Crystal  Space group  Functional  Total magnetic moment per atom [μB per atom]
TiU2O6  C2/c, No. 15  r²SCAN+U  0.00
rorisite (CaClF)  P4/nmm, No. 129  GGA-PBE  0.00
Na2CdS2  C2/m  r²SCAN  0.00
NpNa4O5  I4/m, No. 87  r²SCAN  0.00
Hg4AsCl4  C2/m, No. 12  r²SCAN+rVV10  0.00
BaGeCl6  P63/m, No. 176  r²SCAN+rVV10  0.00
Al2BaSe2S2  Fddd, No. 70  HSE06  0.00
ZnNaN  P4/nmm, No. 129  r²SCAN  0.00